Relaxed structures from a DFT study of interstitial B at the coincidence interface of Si-terminated NiSi2(111) with O-terminated α-quartz SiO2(0001)

They can include metastable forms and reference structures, such as a clean host or a free molecule. Learned potentials proposed many of the starting structures, and made any amorphous part.

A periodic cell (BNi37O48Si94), relaxed in r2SCAN with the first 33 atoms held:
180
Lattice="9.52 3.2978 0 -7.616 6.5957 0 -0.1953 -0.3357 27.5296" pbc="T T T"
Si -4.753 6.442 22.61
Si -0.022 7.899 22.603
Si -1.244 3.285 22.786
Si 3.394 4.51 22.949
O 3.27 1.289 23.214
O 0.032 6.485 23.381
O -1.68 4.636 23.582
O -0.311 2.35 23.738
O 7.643 2.522 23.679
O -5.038 5.407 23.823
O 2.839 5.8 23.769
O 3.867 3.497 24.172
Si -0.934 5.776 24.534
Si 3.783 1.877 24.675
Si 0.15 2.378 25.323
Si 2.154 5.787 25.291
Si 0.15 8.963 25.319
Si -5.512 5.615 25.396
Si 5.957 5.669 25.535
Ni -1.815 7.686 25.906
Ni 2.075 1.288 26.141
Ni 4.016 4.518 26.146
Ni 0.282 4.607 26.116
Ni 2.062 7.893 26.2
Ni -1.741 1.216 26.251
Ni -3.65 4.499 26.314
Si 5.871 3.309 26.742
Si 0.188 0.184 26.756
Si 2.116 3.443 26.841
Si -1.652 3.479 26.819
Si -3.659 6.703 26.821
Si 3.953 6.721 26.774
Si 0.157 6.785 26.802
Si -1.551 8.101 0.724
Si 4.19 4.784 0.845
Si 0.417 4.851 0.847
Si -1.521 1.54 0.925
Si 2.293 1.559 0.859
Si 2.286 8.14 0.896
Si -3.378 4.861 0.964
Ni 6.094 3.686 1.639
Ni 4.21 6.995 1.64
Ni 0.388 0.446 1.688
Ni -1.475 3.733 1.714
Ni 2.296 3.738 1.729
Ni 0.367 7.046 1.676
Ni -3.427 7.05 1.708
Si 0.406 2.623 2.445
Si 4.193 2.628 2.435
Si -5.332 5.915 2.398
Si -1.512 5.942 2.424
Si 2.28 5.941 2.408
Si 6.117 5.902 2.4
Si 0.385 9.228 2.41
Si 0.378 0.403 3.997
Si -1.502 3.707 4.008
Si 2.293 3.703 4.016
Si 6.081 3.696 3.959
Si -3.425 6.998 3.996
Si 0.387 7.014 3.979
Si 4.195 6.989 3.968
Ni -5.334 5.876 4.738
Ni 6.1 5.89 4.739
Ni 0.369 9.21 4.748
Ni 0.391 2.584 4.783
Ni 4.189 2.591 4.776
Ni -1.509 5.906 4.756
Ni 2.288 5.919 4.758
Si -1.542 1.508 5.547
Si 2.289 1.45 5.543
Si -3.425 4.789 5.509
Si 0.409 4.8 5.517
Si 4.19 4.802 5.503
Si -1.519 8.093 5.533
Si 2.281 8.105 5.533
Si 0.383 2.548 7.098
Si 4.173 2.517 7.092
Si -1.479 5.884 7.076
Si 0.348 9.197 7.08
Si -5.332 5.742 7.162
Si 2.384 5.935 7.163
Si 6.004 5.922 7.152
Ni 2.269 1.403 7.839
Ni 4.187 4.661 7.765
Ni -3.336 4.821 7.779
Ni 0.42 4.751 7.793
Ni 2.192 8.132 7.813
Ni -1.55 1.492 7.852
Ni -1.525 8.065 7.852
Si 0.354 0.371 8.646
Si 2.298 3.629 8.563
Si -1.517 3.681 8.578
Si 6.077 3.67 8.603
Si -3.422 6.94 8.615
Si 0.389 6.941 8.565
Ni 4.187 6.956 8.844
Si -3.53 4.635 10.129
Si 0.371 4.722 10.121
Si 4.202 4.92 10.075
Si -1.542 1.407 10.172
Si 2.329 1.431 10.178
Si -1.534 8.019 10.203
Si 2.448 7.981 10.166
Ni -1.545 3.615 10.846
Ni 2.291 3.65 10.809
Ni 0.453 6.904 10.812
Ni 6.037 3.626 10.869
Ni -3.397 6.864 10.886
Ni 0.417 0.372 10.98
Ni 4.293 6.962 11.421
Si -1.454 5.836 11.611
Si 2.213 5.793 11.634
Si 0.352 8.995 11.573
Si 4.128 2.446 11.666
Si 0.453 2.59 11.687
Si -5.268 5.863 11.685
Si 6.232 5.709 11.867
Ni 4.044 4.744 12.474
Si -0.572 0.533 13.079
Si -1.273 3.324 13.121
B 7.27 4.882 13.563
Si 4.015 6.653 13.664
Si 3.694 3.106 13.908
Si -0.825 5.498 13.867
O 0.225 0.061 14.417
O 2.773 7.405 14.436
O 2.205 3.081 14.602
O 0.601 5.25 14.635
O -4.304 3.488 14.786
O 6.702 4.571 14.779
O -1.69 6.488 14.776
O 4.607 2.195 14.9
Si 2.27 8.642 15.362
Si 1.329 4.086 15.524
Si 5.989 5.698 15.713
Si -2.542 7.481 15.714
O 0.844 8.271 16.026
O -3.774 6.598 16.245
O 0.232 3.154 16.279
O -2.409 3.22 16.527
O -6.236 5.734 16.545
O 2.305 4.859 16.562
O 4.969 4.879 16.646
O -1.623 7.977 16.935
Si -1.008 3.337 17.32
Si -4.892 6.169 17.316
Si -0.095 8.294 17.344
Si 3.613 4.73 17.513
O -0.821 4.816 17.924
O 7.549 3.144 18.051
O 3.59 3.276 18.204
O -4.435 4.873 18.187
O 2.45 0.846 18.271
O 0.378 7.143 18.378
O -1.01 2.238 18.495
O 3.617 5.93 18.58
Si 3.001 2.092 19.141
Si -0.275 5.829 19.06
Si 7.899 4.215 19.205
Si 4.259 7.254 19.249
O 3.039 8.15 19.782
O 1.721 2.647 19.949
O -1.583 6.229 19.906
O 0.893 5.149 19.955
O 4.211 1.605 20.093
O 6.555 4.555 20.053
O -0.499 0.323 20.183
O -4.265 3.5 20.435
Si 1.106 3.822 20.871
Si -2.48 7.134 20.886
Si 2.274 9.053 20.868
Si 5.847 5.487 21.181
O -0.369 3.498 21.439
O -3.476 6.101 21.663
O 1.267 8.058 21.652
O -6.131 6.498 21.77
O -1.441 7.978 21.808
O 4.62 4.75 21.937
O 2.136 3.997 22.092
O -2.608 2.571 22.323

A periodic cell (BNi37O48Si94), relaxed in r2SCAN with the first 33 atoms held:
180
Lattice="9.52 3.2978 0 -7.616 6.5957 0 -0.1953 -0.3357 27.5296" pbc="T T T"
Si -4.753 6.442 22.61
Si -0.022 7.899 22.603
Si -1.244 3.285 22.786
Si 3.394 4.51 22.949
O 3.27 1.289 23.214
O 0.032 6.485 23.381
O -1.68 4.636 23.582
O -0.311 2.35 23.738
O 7.643 2.522 23.679
O -5.038 5.407 23.823
O 2.839 5.8 23.769
O 3.867 3.497 24.172
Si -0.934 5.776 24.534
Si 3.783 1.877 24.675
Si 0.15 2.378 25.323
Si 2.154 5.787 25.291
Si 0.15 8.963 25.319
Si -5.512 5.615 25.396
Si 5.957 5.669 25.535
Ni -1.815 7.686 25.906
Ni 2.075 1.288 26.141
Ni 4.016 4.518 26.146
Ni 0.282 4.607 26.116
Ni 2.062 7.893 26.2
Ni -1.741 1.216 26.251
Ni -3.65 4.499 26.314
Si 5.871 3.309 26.742
Si 0.188 0.184 26.756
Si 2.116 3.443 26.841
Si -1.652 3.479 26.819
Si -3.659 6.703 26.821
Si 3.953 6.721 26.774
Si 0.157 6.785 26.802
Si -1.51 8.104 0.724
Si 0.461 4.848 0.846
Si 4.24 4.783 0.841
Si -1.462 1.537 0.922
Si 2.343 1.555 0.857
Si 2.335 8.137 0.893
Si -3.325 4.859 0.961
Ni 6.155 3.691 1.633
Ni 4.266 6.993 1.633
Ni 0.451 0.44 1.685
Ni -1.421 3.727 1.708
Ni 2.353 3.737 1.714
Ni -3.367 7.048 1.705
Ni 0.421 7.042 1.671
Si 0.469 2.622 2.428
Si 4.256 2.63 2.413
Si -5.266 5.911 2.394
Si -1.45 5.935 2.417
Si 2.342 5.938 2.392
Si 6.177 5.904 2.396
Si 0.449 9.224 2.396
Si 0.484 0.396 3.992
Si -1.407 3.699 4.003
Si 2.39 3.698 3.999
Si 6.184 3.701 3.952
Si -3.322 6.991 3.991
Si 0.483 7.009 3.97
Si 4.291 6.985 3.96
Ni 4.296 2.593 4.74
Ni -5.219 5.867 4.733
Ni -1.403 5.892 4.745
Ni 2.387 5.91 4.734
Ni 6.195 5.897 4.739
Ni 0.477 9.206 4.727
Ni 0.496 2.581 4.756
Si -1.433 1.508 5.519
Si 2.404 1.453 5.509
Si -3.309 4.787 5.53
Si 0.521 4.788 5.513
Si 4.293 4.797 5.487
Si -1.411 8.088 5.495
Si 2.394 8.095 5.504
Si 0.538 2.538 7.074
Si 4.322 2.515 7.059
Si -1.329 5.868 7.064
Si 2.53 5.916 7.147
Si 0.507 9.192 7.059
Si -5.175 5.737 7.159
Si 6.143 5.933 7.16
Ni 4.334 4.654 7.742
Ni 2.433 1.402 7.781
Ni -1.397 1.49 7.8
Ni 0.586 4.727 7.797
Ni -3.172 4.831 7.817
Ni -1.369 8.055 7.786
Ni 2.352 8.111 7.773
Si 0.545 6.931 8.525
Si 0.533 0.363 8.578
Si 2.475 3.596 8.598
Si -1.351 3.662 8.558
Si 6.232 3.662 8.582
Si -3.267 6.974 8.629
Ni 4.359 6.932 8.823
Si -1.323 1.392 10.126
Si 0.547 4.711 10.141
Si 4.32 4.903 10.062
Si 2.655 7.935 10.128
Si -1.31 8.052 10.096
Si 2.525 1.449 10.18
Si -3.345 4.668 10.179
Ni 0.604 0.3 10.828
Ni -1.345 3.586 10.801
Ni 2.438 3.668 10.838
Ni 6.213 3.724 10.842
Ni 0.621 6.922 10.758
Ni -3.19 6.949 10.918
Ni 4.43 6.971 11.421
Si 0.635 9.06 11.521
Si 0.584 2.506 11.628
Si -1.269 5.84 11.571
Si -3.151 2.519 11.749
Si 2.365 5.795 11.653
Si -5.131 5.912 11.693
Si 4.992 2.255 12.189
Ni 4.251 4.676 12.499
B 6.806 2.967 12.768
Si -1.236 2.95 13.164
Si 4.165 6.688 13.647
Si -1 5.252 13.842
Si 3.751 3.138 14.074
Si 7.816 4.03 14.08
O 2.963 7.557 14.379
O 2.197 3.178 14.587
O 9.191 3.274 14.583
O -1.999 6.266 14.632
O 0.436 5.213 14.658
O -4.14 3.39 14.758
O 4.446 2.095 15.133
O 6.957 4.495 15.388
Si 2.491 8.783 15.358
Si 1.236 4.087 15.533
Si -2.347 7.417 15.724
Si 6.033 5.72 15.889
O -5.698 6.181 15.975
O 0.15 3.103 16.25
O -0.985 7.974 16.362
O 2.181 4.85 16.606
O 1.618 8.219 16.595
O -2.497 3.379 16.734
O 4.837 5 16.688
O -3.24 6.679 16.841
Si -4.734 6.26 17.277
Si -1.013 3.342 17.375
Si 0.214 8.28 17.389
Si 3.499 4.743 17.549
O -4.679 4.822 18.029
O -0.684 4.792 17.974
O 7.554 3.113 18.089
O 3.555 3.263 18.19
O 2.374 0.836 18.276
O -0.99 2.208 18.514
O 0.306 7.169 18.542
O 3.463 5.899 18.664
Si 2.985 2.07 19.131
Si 7.878 4.21 19.229
Si -0.26 5.801 19.152
Si 4.146 7.256 19.215
O 2.983 8.194 19.785
O 4.224 1.554 20.04
O 1.734 2.637 19.975
O 6.513 4.587 20.027
O -1.611 6.112 19.964
O 0.923 5.161 20.052
O -0.56 0.346 20.268
O -4.305 3.535 20.361
Si 1.119 3.798 20.908
Si -2.48 7.104 20.881
Si 2.252 9.078 20.9
Si 5.816 5.54 21.145
O -0.364 3.47 21.443
O -3.483 6.094 21.674
O 1.286 8.05 21.687
O -6.135 6.516 21.781
O -1.431 7.966 21.781
O 4.596 4.798 21.919
O 2.134 3.943 22.142
O -2.63 2.62 22.287

A periodic cell (Ni37O48Si94), relaxed in r2SCAN with the first 33 atoms held:
179
Lattice="9.52 3.2978 0 -7.616 6.5957 0 -0.1953 -0.3357 27.5296" pbc="T T T"
Si -4.753 6.442 22.61
Si -0.022 7.899 22.603
Si -1.244 3.285 22.786
Si 3.394 4.51 22.949
O 3.27 1.289 23.214
O 0.032 6.485 23.381
O -1.68 4.636 23.582
O -0.311 2.35 23.738
O 7.643 2.522 23.679
O -5.038 5.407 23.823
O 2.839 5.8 23.769
O 3.867 3.497 24.172
Si -0.934 5.776 24.534
Si 3.783 1.877 24.675
Si 0.15 2.378 25.323
Si 2.154 5.787 25.291
Si 0.15 8.963 25.319
Si -5.512 5.615 25.396
Si 5.957 5.669 25.535
Ni -1.815 7.686 25.906
Ni 2.075 1.288 26.141
Ni 4.016 4.518 26.146
Ni 0.282 4.607 26.116
Ni 2.062 7.893 26.2
Ni -1.741 1.216 26.251
Ni -3.65 4.499 26.314
Si 5.871 3.309 26.742
Si 0.188 0.184 26.756
Si 2.116 3.443 26.841
Si -1.652 3.479 26.819
Si -3.659 6.703 26.821
Si 3.953 6.721 26.774
Si 0.157 6.785 26.802
Si -1.537 8.121 0.723
Si 4.21 4.804 0.845
Si 0.436 4.87 0.849
Si -1.497 1.567 0.926
Si 2.312 1.578 0.86
Si 2.303 8.167 0.896
Si -3.357 4.888 0.964
Ni 6.119 3.713 1.636
Ni 4.23 7.021 1.635
Ni 0.412 0.474 1.698
Ni -1.454 3.761 1.719
Ni 2.321 3.759 1.728
Ni -3.403 7.076 1.711
Ni 0.385 7.071 1.673
Si 0.43 2.655 2.45
Si 4.221 2.655 2.434
Si -5.306 5.943 2.401
Si 6.139 5.932 2.395
Si -1.489 5.97 2.432
Si 2.302 5.967 2.397
Si 0.408 9.254 2.407
Si 0.413 0.452 4.008
Si 2.333 3.74 4.016
Si 6.122 3.743 3.956
Si -1.469 3.756 4.015
Si -3.388 7.041 4.001
Si 4.226 7.034 3.963
Si 0.419 7.056 3.976
Ni -5.295 5.919 4.742
Ni 6.132 5.943 4.732
Ni 2.321 5.957 4.738
Ni 0.406 9.252 4.743
Ni 0.428 2.644 4.79
Ni 4.24 2.636 4.774
Ni -1.472 5.954 4.768
Si 2.335 1.504 5.528
Si -1.507 1.557 5.53
Si -3.383 4.838 5.524
Si 0.449 4.86 5.54
Si 4.226 4.851 5.488
Si -1.473 8.139 5.549
Si 2.318 8.142 5.516
Si 0.435 2.623 7.106
Si 4.243 2.575 7.094
Si -1.422 5.956 7.099
Si 6.052 5.986 7.15
Si 0.401 9.246 7.08
Si -5.278 5.801 7.171
Si 2.429 5.987 7.152
Ni 4.236 4.725 7.74
Ni -1.502 1.548 7.816
Ni 2.334 1.476 7.808
Ni 0.479 4.843 7.83
Ni -3.275 4.882 7.798
Ni 2.247 8.169 7.784
Ni -1.458 8.125 7.881
Si -1.451 3.735 8.549
Si 0.412 0.418 8.581
Si 2.357 3.696 8.56
Si 6.124 3.735 8.601
Si -3.36 7.015 8.621
Si 0.455 7.039 8.649
Ni 4.241 7.019 8.825
Si 4.22 5.004 10.051
Si -1.462 1.445 10.153
Si 2.392 1.504 10.152
Si -3.47 4.702 10.164
Si 0.434 4.852 10.176
Si 2.521 8.043 10.161
Si -1.438 8.146 10.286
Ni 0.497 0.394 10.834
Ni -1.453 3.664 10.778
Ni 2.342 3.749 10.803
Ni 6.06 3.77 10.857
Ni -3.332 6.943 10.887
Ni 0.516 7.09 10.921
Ni 4.313 7.035 11.414
Si 4.181 2.528 11.609
Si 0.486 2.597 11.566
Si -1.38 5.898 11.62
Si 8.038 2.732 11.748
Si 2.26 5.888 11.699
Si 6.253 5.878 11.744
Si -5.259 5.962 11.682
Ni 4.11 4.747 12.466
Si -1.299 2.959 13.091
Si 4.14 6.649 13.657
Si 8.115 3.968 13.824
Si -0.98 5.172 13.844
Si 3.749 3.047 13.905
O 2.989 7.538 14.429
O -0.139 0.044 14.644
O 2.252 3.035 14.58
O 0.482 5.092 14.61
O -1.979 6.082 14.739
O 5.37 6.545 14.744
O 4.613 1.983 14.797
O 6.868 4.201 14.885
Si 2.598 8.779 15.409
Si 1.319 4 15.497
Si -2.278 7.397 15.636
Si 6.09 5.408 15.663
O -5.559 6.116 16
O -0.889 7.989 16.185
O 0.278 3.037 16.297
O -2.364 2.966 16.523
O 4.953 4.67 16.539
O 2.287 4.817 16.509
O 1.688 8.26 16.635
O -3.184 6.864 16.857
Si -0.981 3.196 17.321
Si -4.626 6.294 17.308
Si 0.225 8.246 17.319
Si 3.61 4.665 17.444
O -0.87 4.69 17.913
O 7.506 3.051 18.058
O -4.483 4.884 18.098
O 3.541 3.252 18.213
O 2.377 0.826 18.29
O 0.241 7.054 18.389
O -0.96 2.128 18.522
O 3.68 5.91 18.453
Si -0.333 5.71 19.05
Si 2.99 2.054 19.151
Si 7.895 4.121 19.211
Si 4.275 7.228 19.171
O 3.045 8.055 19.786
O 0.892 5.066 19.9
O -1.61 6.086 19.948
O 4.243 1.537 20.037
O 1.743 2.579 20.021
O 6.565 4.49 20.069
O -0.503 0.219 20.177
O -4.221 3.461 20.335
Si 1.111 3.787 20.878
Si -2.467 7.082 20.874
Si 2.299 8.981 20.868
Si 5.856 5.474 21.154
O -0.366 3.486 21.444
O -3.47 6.089 21.686
O -6.114 6.465 21.744
O 1.299 8.013 21.689
O -1.418 7.955 21.765
O 4.612 4.773 21.927
O 2.129 4.007 22.101
O -2.613 2.584 22.303

A periodic cell (BNi37O48Si94), relaxed in r2SCAN with the first 33 atoms held:
180
Lattice="9.52 3.2978 0 -7.616 6.5957 0 -0.1953 -0.3357 27.5296" pbc="T T T"
Si -4.753 6.442 22.61
Si -0.022 7.899 22.603
Si -1.244 3.285 22.786
Si 3.394 4.51 22.949
O 3.27 1.289 23.214
O 0.032 6.485 23.381
O -1.68 4.636 23.582
O -0.311 2.35 23.738
O 7.643 2.522 23.679
O -5.038 5.407 23.823
O 2.839 5.8 23.769
O 3.867 3.497 24.172
Si -0.934 5.776 24.534
Si 3.783 1.877 24.675
Si 0.15 2.378 25.323
Si 2.154 5.787 25.291
Si 0.15 8.963 25.319
Si -5.512 5.615 25.396
Si 5.957 5.669 25.535
Ni -1.815 7.686 25.906
Ni 2.075 1.288 26.141
Ni 4.016 4.518 26.146
Ni 0.282 4.607 26.116
Ni 2.062 7.893 26.2
Ni -1.741 1.216 26.251
Ni -3.65 4.499 26.314
Si 5.871 3.309 26.742
Si 0.188 0.184 26.756
Si 2.116 3.443 26.841
Si -1.652 3.479 26.819
Si -3.659 6.703 26.821
Si 3.953 6.721 26.774
Si 0.157 6.785 26.802
Si -1.52 8.148 0.726
Si 4.226 4.835 0.844
Si 0.453 4.901 0.848
Si -1.471 1.601 0.928
Si 2.331 1.606 0.859
Si 2.321 8.2 0.895
Si -3.335 4.921 0.963
Ni 6.142 3.754 1.638
Ni 4.25 7.057 1.633
Ni 0.437 0.509 1.705
Ni -1.431 3.796 1.723
Ni 2.341 3.793 1.725
Ni -3.382 7.111 1.716
Ni 0.405 7.105 1.677
Si 4.245 2.696 2.433
Si -5.281 5.979 2.407
Si -1.465 6.007 2.437
Si 2.325 6.003 2.399
Si 6.16 5.976 2.402
Si 0.432 9.294 2.406
Si 0.455 2.694 2.455
Si 0.458 0.511 4.013
Si -1.429 3.816 4.02
Si 2.371 3.801 4.012
Si 6.161 3.809 3.96
Si -3.349 7.101 4.006
Si 0.455 7.117 3.979
Si 4.263 7.095 3.961
Ni 2.359 6.018 4.737
Ni 6.168 6.017 4.743
Ni 0.447 9.321 4.741
Ni 0.474 2.707 4.798
Ni 4.281 2.704 4.77
Ni -5.249 5.977 4.756
Ni -1.435 6.014 4.778
Si -1.464 1.631 5.529
Si 2.383 1.569 5.529
Si 0.491 4.928 5.545
Si 4.268 4.922 5.498
Si -1.43 8.21 5.544
Si 2.359 8.207 5.512
Si -3.337 4.909 5.557
Si 0.494 2.715 7.113
Si 4.303 2.682 7.089
Si 8.079 2.758 7.074
Si -1.361 6.047 7.112
Si 2.47 6.091 7.149
Si -5.214 5.888 7.189
Si 6.108 6.1 7.163
Ni 2.406 1.565 7.81
Ni -1.453 1.656 7.811
Ni 4.285 4.844 7.753
Ni 0.537 4.934 7.84
Ni 2.296 8.271 7.774
Ni -3.201 4.991 7.85
Ni -1.392 8.233 7.862
Si 0.472 0.523 8.574
Si -1.383 3.833 8.601
Si 2.412 3.79 8.561
Si 6.185 3.844 8.594
Si 0.519 7.137 8.646
Si -3.278 7.125 8.658
Ni 4.302 7.176 8.859
Si 4.309 5.211 10.025
Si -1.369 1.583 10.139
Si 2.475 1.608 10.122
Si 0.501 4.973 10.192
Si 2.597 8.213 10.166
Si -1.321 8.294 10.232
Si -3.386 4.887 10.254
Ni 0.588 0.529 10.822
Ni -1.328 3.787 10.838
Ni 2.401 3.855 10.808
Ni 6.159 3.942 10.848
Ni -3.198 7.144 10.948
Ni 0.565 7.209 10.919
Ni 4.386 7.306 11.505
Si 4.403 2.716 11.614
Si 2.34 6.095 11.642
Si 0.596 2.644 11.672
Si -3.228 2.757 11.737
Si 8.134 2.848 11.708
Si -1.293 6.023 11.721
Si -5.15 6.29 11.995
Ni 4.071 4.89 12.314
B 3.655 1.158 12.985
Si -1.288 2.986 13.104
Si 2.586 3.013 13.091
Si 4.026 6.784 13.668
Si 8.073 4.02 13.795
Si -0.956 5.12 13.935
O -3.164 7.692 14.129
O 2.889 7.63 14.498
O -0.16 0.172 14.65
O 0.544 5.16 14.614
O 2.213 3.139 14.674
O 6.745 4.146 14.773
O 5.195 6.46 14.765
O -1.949 5.61 15.113
Si 2.095 8.689 15.442
Si -2.777 6.946 15.498
Si 1.28 4.087 15.597
Si 5.986 5.322 15.62
O 0.67 8.093 15.902
O -4.118 6.477 16.23
O -2.428 2.872 16.428
O 0.211 3.14 16.367
O -1.871 7.859 16.482
O 4.919 4.567 16.557
O 2.255 4.867 16.619
O -6.567 5.753 16.757
Si -0.389 8.042 17.123
Si -1.104 3.055 17.327
Si -5.112 6.029 17.4
Si 3.594 4.523 17.476
O 0.05 6.766 18.009
O 7.247 2.773 18.055
O 3.452 3.037 18.079
O -4.583 4.662 18.091
O -1.144 4.414 18.176
O -1.065 1.806 18.333
O -5.216 7.212 18.486
O 3.732 5.627 18.636
Si -0.458 5.612 19.009
Si 7.849 3.837 19.126
Si 2.934 1.972 19.177
Si 4.342 6.99 19.246
O 9.112 3.237 19.911
O 0.825 5.101 19.869
O -1.639 6.223 19.903
O 1.676 2.602 19.967
O 3.167 7.781 19.99
O 4.184 1.619 20.141
O 6.673 4.248 20.18
O -4.006 3.289 20.277
Si 1.092 3.823 20.847
Si -2.494 7.134 20.901
Si 2.358 8.864 20.852
Si 5.95 5.315 21.178
O -0.374 3.514 21.444
O -3.466 6.088 21.689
O -6.113 6.454 21.716
O 1.297 8.005 21.707
O -1.433 7.974 21.8
O 4.641 4.734 21.945
O 2.144 4.041 22.047
O -2.569 2.495 22.342

A periodic cell (Ni37O48Si94), relaxed in r2SCAN with the first 33 atoms held:
179
Lattice="9.52 3.2978 0 -7.616 6.5957 0 -0.1953 -0.3357 27.5296" pbc="T T T"
Si -4.753 6.442 22.61
Si -0.022 7.899 22.603
Si -1.244 3.285 22.786
Si 3.394 4.51 22.949
O 3.27 1.289 23.214
O 0.032 6.485 23.381
O -1.68 4.636 23.582
O -0.311 2.35 23.738
O 7.643 2.522 23.679
O -5.038 5.407 23.823
O 2.839 5.8 23.769
O 3.867 3.497 24.172
Si -0.934 5.776 24.534
Si 3.783 1.877 24.675
Si 0.15 2.378 25.323
Si 2.154 5.787 25.291
Si 0.15 8.963 25.319
Si -5.512 5.615 25.396
Si 5.957 5.669 25.535
Ni -1.815 7.686 25.906
Ni 2.075 1.288 26.141
Ni 4.016 4.518 26.146
Ni 0.282 4.607 26.116
Ni 2.062 7.893 26.2
Ni -1.741 1.216 26.251
Ni -3.65 4.499 26.314
Si 5.871 3.309 26.742
Si 0.188 0.184 26.756
Si 2.116 3.443 26.841
Si -1.652 3.479 26.819
Si -3.659 6.703 26.821
Si 3.953 6.721 26.774
Si 0.157 6.785 26.802
Si -1.526 8.139 0.723
Si 4.223 4.825 0.844
Si 0.45 4.892 0.847
Si -1.478 1.591 0.927
Si 2.325 1.598 0.859
Si 2.317 8.191 0.896
Si -3.341 4.911 0.963
Ni 6.135 3.737 1.636
Ni 4.246 7.047 1.633
Ni 0.429 0.499 1.703
Ni -1.435 3.786 1.719
Ni 2.338 3.783 1.726
Ni -3.388 7.1 1.712
Ni 0.4 7.096 1.672
Si 4.239 2.68 2.434
Si -5.288 5.97 2.407
Si -1.47 5.997 2.431
Si 2.319 5.994 2.396
Si 6.157 5.96 2.391
Si 0.426 9.281 2.408
Si 0.45 2.683 2.451
Si 0.444 0.493 4.013
Si -1.435 3.798 4.016
Si 2.363 3.782 4.012
Si 6.151 3.784 3.956
Si -3.359 7.08 4.002
Si 0.447 7.099 3.975
Si 4.254 7.077 3.963
Ni 2.35 6.003 4.732
Ni 6.163 5.992 4.724
Ni 0.436 9.297 4.744
Ni 0.464 2.689 4.793
Ni 4.27 2.675 4.771
Ni -5.263 5.959 4.754
Ni -1.438 5.999 4.768
Si 2.368 1.548 5.532
Si -1.474 1.607 5.526
Si -3.344 4.885 5.527
Si 0.483 4.907 5.543
Si 4.26 4.896 5.473
Si 2.345 8.187 5.521
Si -1.439 8.186 5.552
Si 4.288 2.635 7.091
Si 0.477 2.685 7.11
Si -1.367 6.018 7.103
Si 2.462 6.056 7.144
Si 6.103 6.056 7.144
Si 0.441 9.31 7.083
Si -5.237 5.86 7.185
Ni 4.28 4.793 7.71
Ni 2.378 1.538 7.817
Ni -1.464 1.612 7.804
Ni 0.528 4.904 7.833
Ni -3.213 4.952 7.8
Ni 2.277 8.235 7.789
Ni -1.408 8.189 7.885
Si 0.452 0.492 8.59
Si -1.386 3.791 8.589
Si 2.403 3.761 8.583
Si 6.174 3.808 8.601
Si -3.305 7.089 8.636
Si 0.499 7.084 8.671
Ni 4.285 7.106 8.775
Si 4.249 5.105 9.967
Si 2.457 1.622 10.136
Si -3.406 4.846 10.143
Si -1.376 1.563 10.163
Si 0.469 4.906 10.225
Si 2.563 8.138 10.151
Si -1.383 8.23 10.289
Ni 0.569 0.466 10.833
Ni -1.459 3.793 10.811
Ni 2.399 3.833 10.829
Ni 6.128 3.859 10.843
Ni -3.278 7.085 10.909
Ni 0.566 7.181 10.933
Ni 4.377 7.188 11.361
Si -3.19 2.662 11.67
Si 4.287 2.688 11.725
Si 8.093 2.811 11.708
Si -1.319 5.996 11.69
Si 2.282 5.95 11.718
Si -5.181 6.095 11.702
Si 1.142 2.288 12.17
Ni 4.248 4.935 12.231
Si -1.009 2.943 12.966
Si 4.065 6.877 13.546
Si 3.099 2.2 13.727
Si 8.041 4.042 13.761
Si -0.882 5.102 13.872
O 2.916 7.723 14.346
O 0.581 5.166 14.645
O -3.558 7.834 14.639
O -0.219 0.204 14.662
O 6.715 4.22 14.732
O 5.188 6.504 14.677
O 2.449 3.225 14.821
O -1.983 5.723 14.889
Si 2.41 8.855 15.404
Si 1.354 4.105 15.617
Si 5.985 5.406 15.584
Si -2.529 7.064 15.613
O -1.283 7.995 16.068
O -5.817 6.113 16.189
O 0.255 3.131 16.326
O -2.405 2.961 16.36
O 1.341 8.236 16.425
O 4.916 4.688 16.555
O 2.236 4.923 16.7
O -3.309 6.569 16.927
Si -0.084 8.081 17.163
Si -1.072 3.049 17.271
Si -4.774 6.128 17.422
Si 3.606 4.567 17.499
O 0.038 6.708 17.979
O 3.507 3.052 18.058
O -4.647 4.651 18.064
O -1.069 1.747 18.21
O 7.249 2.716 18.178
O -1.096 4.355 18.198
O 2.376 0.644 18.498
O 3.74 5.625 18.703
Si -0.466 5.594 19.013
Si 7.819 3.89 19.143
Si 2.951 2.004 19.167
Si 4.27 7.043 19.26
O 1.693 2.656 19.935
O 0.813 5.137 19.911
O -1.661 6.209 19.884
O 3.054 7.873 19.887
O -0.473 0.079 20.039
O 4.189 1.633 20.14
O 6.608 4.401 20.101
O -4.121 3.415 20.369
Si 1.092 3.839 20.854
Si -2.493 7.137 20.89
Si 2.319 8.919 20.858
Si 5.904 5.4 21.176
O -0.372 3.498 21.442
O -3.463 6.099 21.689
O -6.105 6.453 21.713
O 1.301 8.011 21.713
O -1.421 7.973 21.78
O 4.633 4.745 21.943
O 2.139 4.031 22.061
O -2.583 2.521 22.334
